crystal	case	method	remark	electronic energy of the singlet relative to the triplet [eV]
gaseous W(NO)⁻	triplet, anion of: nitrosyltungsten	B2GP-PLYP-D3(BJ)//ωB97X-D3(BJ)	the singlet is spin-contaminated, so the true gap is probably about twice this; a ground state's spin is unsure	-0.29
gaseous NiH⁺	triplet, cation of: nickel monohydride	ωB97M-V//ωB97X-D3(BJ)	the singlet is spin-contaminated, so the true gap may differ much	0.46
gaseous TaClBr3⁻	triplet, anion of: tribromochlorotantalum	r2SCAN-D4//ωB97X-D3(BJ)	the singlet is spin-contaminated, so the true gap is probably about twice this	0.31
gaseous Ti(SH)2	name: bis(sulfanyl)titanium	r2SCAN-D4//ωB97X-D3(BJ)	the singlet is spin-contaminated, so the true gap is probably about twice this	0.43
gaseous TiBr⁺	triplet, cation of: titanium monobromide	ωB97M-V//ωB97X-D3(BJ)	the singlet is spin-contaminated, so the true gap is probably about twice this	0.41
gaseous Mn(MeCp)(CO)2	name: dicarbonyl(methylcyclopentadienyl)manganese	B2GP-PLYP-D3(BJ)//ωB97X-D3(BJ)	a ground state's spin is unsure; spin-contaminated	-0.26
gaseous Te(SiMe3)⁺	triplet, cation of: (trimethylsilyl)tellurium	PBE0-D3(BJ)//ωB97X-D3(BJ)	the singlet is spin-contaminated, so the true gap is probably about twice this	0.35
gaseous SeF⁺	triplet, cation of: selenium monofluoride	ωB97M-V//ωB97X-D3(BJ)	the singlet is spin-contaminated, so the true gap is probably about twice this	0.38
gaseous IrCp(N2)	name: (cyclopentadienyl)(dinitrogen)iridium	ωB97M-V//ωB97X-D3(BJ)	the singlet is spin-contaminated, so the true gap is probably about twice this	0.18
gaseous WOBr3⁻	triplet, anion of: tribromooxotungsten	ωB97M-V//ωB97X-D3(BJ)	the singlet is spin-contaminated, so the true gap is probably about twice this	0.29
gaseous Ru(dmae)⁺	triplet, cation of: (2-dimethylaminoethoxo)ruthenium	PBE0-D3(BJ)//ωB97X-D3(BJ)	the singlet is spin-contaminated, so the true gap is probably about twice this	0.33
gaseous PdOCl⁻	triplet, anion of: chlorooxopalladium	PBE0-D3(BJ)//ωB97X-D3(BJ)	the singlet is spin-contaminated, so the true gap is probably about twice this	0.44